Simulation summary

[ωB97M-V//ωB97X-D3(BJ)] dissociative electron capture by gaseous SOBr to give SO + Br⁻ (remark: not checked against measurements): thermochemical threshold E_th(0 K) = -1.50 eV
[ωB97M-V//ωB97X-D3(BJ)] dissociative electron capture by gaseous ZrClBr3 to give ZrClBr2 + Br⁻ (remark: not checked against measurements): thermochemical threshold E_th(0 K) = 0.84 eV
[HSE06 on r²SCAN geometries] a-In–Ga–Zn–O with cation ratio In:Ga:Zn = 3:1:1, O atom (bonded to 2 In and 1 Ga; 3.03 Å from the defect) at interstitial H (charge -1; as a hydroxyl; nearest metals In at 2.6 Å, In at 2.6 Å, In at 3.2 Å, Ga at 3.3 Å and Zn at 3.7 Å) (remark: such values missed their lab check; a learned potential made the glass; metals trap two of the electrons, and in HSE06 such forms are almost never as stable as charge +1): nuclear quadrupole coupling constant C_Q of ¹⁷O = 5.64 MHz
[B2GP-PLYP-D3(BJ)//ωB97X-D3(BJ)] gas-phase dissociative ionization e⁻ + NEt → C2H5⁺ + N + 2 e⁻, parent molecule: ethylnitrene (remark: not checked against measurements): thermochemical threshold E_th(0 K) = 11.12 eV
[rev-vdW-DF2] bare TiN(100), ordered monolayer of the phosphonic acid C4H11O3P (R-PO(OH)2 → RPO3H* + ½ H2, R = butyl), 3.74 molecules per nm², 1 per cell (remark: this kind of calculation missed its lab check; such tilts were far too large): tail tilt angle θ from the surface normal = 61 degrees
[GGA-PBEsol] the fcc Rh(111) / 3.6 N atoms per nm² / fcc Rh(111) junction, listed from the bottom up, close-packed rows parallel, the two leads aligned (remark: the same calculation in r2SCAN missed its lab check; an idealized interface): work of separation at the weakest cut = 3.62 J m-2
[PBE0-D3(BJ)//ωB97X-D3(BJ)] gas-phase oxidative addition Rh(EtCp) + Si2H6 → Rh(EtCp)(SiH3)2 (remark: the same calculation in ωB97M-V missed its lab check on transition metals' reaction enthalpies; a species has a lower, rearranged form): enthalpy change of the reaction at 298 K = -225.7 kJ/mol
[RPBE on r²SCAN geometries] copper (Fm-3m, cubic), Ir replacing Cu at the peak of the γ-surface path for a 1/6[11-2] displacement on (111) (remark: not checked against measurements): ΔE_seg (site adjacent to the fault plane, nearest position, negative = segregation favored) = 0.023 eV, ΔE_seg (most favorable site near the fault, negative = segregation favored) = -0.007 eV
[r²SCAN + T-matrix and Boltzmann transport] 3C-silicon carbide, Nb_{C}, off-centre Nb configuration with q = +1, phonon–electron scattering omitted (remark: this method missed its lab check on dopants that give free carriers; the defect's scattering is probably a little low; may not be converged in the phonon mesh; rough, as it's largely extrapolated to long waves): lattice thermal conductivity κ_L (300 K, 1e21 defects/cm³) = 58.0 W m-1 K-1
[GGA-PBEsol] 180° polarization domain wall on (11-20) in wurtzite-structure AlN, armchair inversion domain boundary, +5% biaxial strain perpendicular to the c axis (remark: not checked against measurements): wall energy = 216.5 mJ/m², E_a for one-step motion of the whole domain wall, per unit area = 146.4 mJ/m², ΔP (across the wall) = 216.4 μC/cm²
[PBEsol (partly with r²SCAN force constants) + T-matrix and Boltzmann transport] monoclinic HfO2 (P21/c), interstitial Ni, charge +2, no free-carrier scattering, averaged over directions (remark: the same calculation in r2SCAN missed its lab check on dopants that give free carriers; the defect's scattering is probably a little low; the host's anharmonic force constants fit less well than usual): lattice thermal conductivity (LTC) with 1 × 10^17 defects/cm^3 at room temperature = 13.1 W m-1 K-1, lattice thermal conductivity κ_L (300 K, 1e18 defects/cm³) = 13.1 W m-1 K-1, κ_lat(300 K) at a defect concentration of 1×10¹⁹ cm⁻³ = 12.9 W m-1 K-1, phononic thermal conductivity at room temperature with 1 × 10²⁰ defects per cubic centimeter = 11.3 W m-1 K-1, lattice thermal conductivity κ_L (300 K, 1e21 defects/cm³) = 6.59 W m-1 K-1
[CCSD(T)//ωB97X-D3(BJ)] the gas-phase dissociative electron attachment e⁻ + CdBr → Cd + Br⁻ (remark: not checked against measurements): thermochemical threshold E_th(0 K) = -1.89 eV
[transition-state theory on optB88-vdW//r²SCAN+rVV10] low-cristobalite SiO2(101) carrying 4.9 single (non-geminal) silanols per nm², reaction O-H* + MoO2Cl2 → O-MoO2Cl* + HCl at a full inhibitor layer of (dimethylamino)trimethylsilane (bound by SiMe3(NMe2) + H* → SiC3H9* + C2H7N; 2.5 per nm²), supercell area 1.63 nm², p_gas = 10 Pa (remark: not checked against measurements; with estimated vibrations): Arrhenius activation energy of the surface reaction starting from the adsorbed state at 400 °C = 0.91 eV, log10[k(400 °C)/s⁻¹] for the adsorbed precursor state reacting = 3.8, log10 of the rate constant of the reverse reaction in s⁻¹ at 400 °C = 9.0, log10 of the reactive uptake coefficient at 400 °C = -10.1
[ωB97M-V//ωB97X-D3(BJ)] gaseous Ru(Me-amd)(CO)2⁺, singlet, cation of: dicarbonyl(N,N'-dimethylacetamidinato)ruthenium (remark: a ground state's spin is unsure): singlet–triplet splitting ΔE_ST (triplet minus singlet, no ZPE) = 0.04 eV
[rev-vdW-DF2] step in which adsorbed CH2CH and adsorbed O react to give adsorbed C2H2 and adsorbed OH on Co(0001) (remark: not checked against measurements): reaction energy with each species adsorbed separately = -0.46 eV
[r²SCAN+rVV10] Hf0.75Zr0.25O2 in the polar orthorhombic phase (space group Pca2_1, No. 29) with uncompensated V_O on 1.56% of O sites, all stresses relaxed to zero, one SQS model Hf24Zr8O63, homogeneous (not domain-wall) switching with polar and spacer layers swapped (remark: another path to the same state is lower): volume per cation site at the transition state = 35.37 Å^3, calculated band gap E_g (at the transition state) = 1.75 eV
[r²SCAN + defect scattering theory] nickel monosilicide (Pnma, orthorhombic), Ru_{Si} (remark: not checked against measurements): Tr(Δρ_0)/(3c) (c → 0) = 26.6 μΩ cm per at.%, dρ_0,a/dc (c → 0) = 19.5 μΩ cm per at.%, b-axis residual resistivity per atomic percent in the dilute limit = 25.9 μΩ cm per at.%, dilute-limit defect resistivity per at.% for current along c = 34.3 μΩ cm per at.%
[GGA-PBEsol] P21/c monoclinic phase of Hf0.5Zr0.5O2 with Sc dopants at 18.8% of cation sites and charge-neutralizing O vacancies at 4.69% of sites, cell and ions relaxed to zero stress, single Hf13Zr13Sc6O61 SQS cell: mean strain-clamped static permittivity, electronic plus ionic = 18.5, smallest principal static relative permittivity, strain-clamped = 16.3, intermediate principal component of the static permittivity tensor (clamped) = 19.0, maximum principal static dielectric constant, strain-clamped = 20.2
[r²SCAN+SOC] half-Heusler MgCuBi (F-43m), r2SCAN structure: ρ₀ × λ, isotropic constant electron mean free path = 40.3 ×10⁻¹⁶ Ω m²
[B2GP-PLYP-D3(BJ)//ωB97X-D3(BJ)] the gas-phase dissociative electron attachment e⁻ + Mo(CO)3(CNMe) → Mo(CO)3⁻ + CNMe, CNMe: methyl isocyanide (remark: not checked against measurements): thermochemical threshold E_th(0 K) = 0.55 eV
[r²SCAN-D4//ωB97X-D3(BJ)] gaseous Al(acac), name: (acetylacetonato)aluminium (remark: not checked against measurements): vertical ionization energy = 7.03 eV, ionization energy (adiabatic) = 6.51 eV, vertical electron affinity (VEA) = 0.40 eV, adiabatic electron affinity (AEA) = 0.83 eV, negative-ion vertical detachment energy = 1.08 eV
[HSE06 + Boltzmann transport with a constant mean free path] KS2Zr (R-3m, rhombohedral), r2SCAN-relaxed structure (remark: not checked against measurements; the lattice has imaginary phonons at 295 K in one or more functionals): orbital MR (B ⊥ I, Bλ = 100 T nm, three-axis average) = 0.26 %, orbital MR (B ⊥ I, Bλ = 1000 T nm, three-axis average) = 19 %, orbital magnetoresistance with field parallel to current (average of three axes, B times mean free path = 100 T nm) = 0.076 %, orbital magnetoresistance with field parallel to current (average of three axes, B times mean free path = 1000 T nm) = 6.0 %
[RPBE//rev-vdW-DF2] reaction 6 AlH3(N(CH3)3)(g) + 4 Ti(CH3)Cl3(g) → TiAl2(s) + 3 TiCl4(g) + 4 AlH2(CH3)(g) + 6 N(CH3)3(g) + 5 H2(g) (remark: this method missed its lab check, putting depositions too far uphill): reaction energy (electronic) = 0.97 eV, Gibbs reaction energy at 200 °C, all gases at 1 bar each = -4.50 eV, Gibbs reaction energy at 300 °C, all gases at 1 bar each = -5.54 eV, Gibbs reaction energy at 400 °C, all gases at 1 bar each = -6.57 eV
[ωB97M-V//ωB97X-D3(BJ)] electron-induced dipolar dissociation of gaseous IrCl(CO) into Cl⁻ and Ir(CO)⁺ (remark: not checked against measurements): thermochemical threshold E_th(0 K) = 8.33 eV
[HSE06 on r²SCAN geometries] InGaZnO4 (amorphous, quench rate = 270 K/ps), Ga atom (neighbours O at 1.83, 1.85, 1.87 and 1.93 Å; nearest metal Zn at 3.19 Å; 2.29 Å from the defect) at interstitial H (charge 0; as H on metal; nearest metals Zn at 1.8 Å, Ga at 2.3 Å, Zn at 2.4 Å, Ga at 2.5 Å and Ga at 3.3 Å) (remark: a learned potential made the glass; the structure isn't a minimum in HSE06; this method's Ga and In couplings were 30 to 70% too small in two measured radicals; the isotropic part lacks core polarization; this form is never the stable one in HSE06): ⁶⁹Ga isotropic HFC constant = -59.5 MHz, ⁶⁹Ga hyperfine tensor eigenvalue closest to zero = -57.6 MHz, ⁶⁹Ga hyperfine principal value (intermediate in magnitude) = -59.7 MHz, principal ⁶⁹Ga hyperfine coupling constant of largest magnitude = -61.3 MHz
[rev-vdW-DF2] Mo(321) with adsorbed Al(CH3)2: net Bader charge of the adsorbate = 0.11 e, adsorbate-induced work function change, one adsorbate per 1.11 nm² = -0.14 eV, highest adsorbate normal-mode frequency (harmonic approximation) = 3001 1/cm
[ωB97M-V without VV10//ωB97X-D3(BJ)] gaseous Ti(OEt)3, name: triethoxotitanium: μ = 0.70 D
[rev-vdW-DF2] beta-ditantalum hydride (C222, orthorhombic): d_min(H-H) = 2.924 Å, nearest H–Ta separation = 1.934 Å, d_min(Ta-Ta) = 2.819 Å
[r²SCAN+rVV10//rev-vdW-DF2] AlH(CH3)2I + ScI2 → AlH(CH3)I + Sc(CH3)I2 reaction with all species adsorbed on Al/Sc-terminated Al3Sc(111) (remark: this method puts whole depositions too far uphill): reaction energy with each species adsorbed separately = -0.30 eV
[scalar-relativistic LDA] an isolated pair of neutral S and Mo atoms, lowest electronic state found, relative to the separate atoms (remark: not checked against measurements): interaction energy at a separation of 0.2 Å = 12013.1 eV, interaction energy at a separation of 0.25 Å = 7349.1 eV, interaction energy at a separation of 0.3 Å = 4820.1 eV, interaction energy at a separation of 0.35 Å = 3353.2 eV, interaction energy at a separation of 0.4 Å = 2386.6 eV, interaction energy at a separation of 0.45 Å = 1698.6 eV
[r²SCAN+rVV10//rev-vdW-DF2] cyclo[CH(SiH3)CHCHCHCH](ad) → C5H5(ad) + SiH3(ad) on MoSi2(112) (tetragonal, Si-terminated, C5H5 = cyclopentadienyl) (remark: the same calculation in rev-vdW-DF2 missed its lab check; a much lower path may exist): energy barrier for the surface reaction from the adsorbed initial state = 1.55 eV, transition-state energy relative to the gas-phase reactant = -0.25 eV
[GGA-PBEsol] wurtzite AlN doped with 41.7% Sc on the cation sites, (0001) film, -1% biaxial strain, one Al28Sc20N48 SQS (remark: the same calculation in r2SCAN+rVV10 missed its lab check; functionals disagree widely): electromechanical coupling coefficient k_t² = 24.6 %